Simulation summary

Task: estimate the PBEsol result for AlGaNP (P3m1).
Answer: softest optical mode frequency at q = 0 (negative if unstable) 109.8 1/cm

Q: What does GFN1-xTB (tight binding) give for ordered Ga0.75Al0.25N (P3m1)?
A: The softest optical mode frequency at q = 0 (negative if unstable) is 72.46 1/cm.

Q: What does PET-OMat-S+D3(BJ) (machine-learned potential) give for CdCl2-type nickelous chloride (R-3m) (under biaxial strain of -3% in the (0001) plane, other dimensions fixed)?
A: The softest optical mode frequency at q = 0 (negative if unstable) is 180.1 1/cm.

Q: What does PET-OMat-S (machine-learned potential) give for VTi2Zr2N5 (R3m)?
A: The softest optical mode frequency at q = 0 (negative if unstable) is 114.2 1/cm.